Simulation summary

When Ni5CuZn2N(001) surface (No. 123) (slab: large) is calculated with the study of adsorption in HSE06 (starting from r2SCAN's structures), the nitrogen adsorption energy calculated with the HSE06 hybrid functional is -1.35 eV, the oxygen adsorption energy calculated with the HSE06 hybrid functional is -0.55 eV and the E_ads(N) − E_ads(O) (HSE06) is -0.80 eV.
We ran r2SCAN on Na4B3C21 (No. 38) and found that its bulk modulus K is 128 GPa.
We ran r2SCAN on ZrMnZn4 (No. 216) (remark: the magnetic order is undecided) and found that its highest magnetic moment on any atom is 3.40 Bohr magnetons, its μ_0M is 0.16 T, its magnitude of the spin polarization at the Fermi level is 32 % and its energetic preference for ferromagnetism over the lowest-lying alternative ordering is 4 meV per magnetic atom.
When PbS3 (No. 113) is calculated with HSE06, the calculated band gap is 1.14 eV.